Computed values

Formula & Symmetry & System & Theory & Result \\
\hline
Ga$_{3}$AlSbP$_{2}$N & Pmm2, #25 & - & r²SCAN+SOC & DOS within ~0.4 eV of E$_{F}$ 0.070 states/eV per atom; enthalpy of mixing ΔH$_{mix}$ from the Pmm2 end members Ga$_{3}$AlSb$_{3}$N and Ga$_{3}$AlP$_{3}$N 13.23 meV atom⁻¹ \\
Co$_{2}$HfSi$_{2}$ & Fmmm, #69 & - & BLYP & DOS within ~0.4 eV of E$_{F}$ 0.623 states/eV per atom \\
In$_{3}$GaN$_{2}$Sb$_{2}$ & Cm, #8 & - & PBEsol & DOS within ~0.4 eV of E$_{F}$ 0.192 states/eV per atom \\
Zr$_{3}$TiSe$_{2}$Te$_{6}$ & P2/m, #10 & +2% biaxial strain in the (001) plane & optB88-vdW & DOS within ~0.4 eV of E$_{F}$ 0.363 states/eV per atom \\
Ti$_{2}$WAl$_{3}$ & P2/m, #10 & - & HISS & DOS within ~0.4 eV of E$_{F}$ 0.445 states/eV per atom \\
GaAlNAs & Pmn2$_{1}$, #31 & - & r²SCAN & DOS within ~0.4 eV of E$_{F}$ 0.044 states/eV per atom \\
Ta$_{2}$Re$_{2}$S$_{7}$Se & P3m1, #156 & - & r²SCAN & DOS within ~0.4 eV of E$_{F}$ 0.529 states/eV per atom; near-E$_{F}$ spin polarization 11.72 %; maximum atom-resolved spin moment 0.643 μ_B \\
WPt & Pmma, #51 & - & WC & DOS within ~0.4 eV of E$_{F}$ 0.618 states/eV per atom \\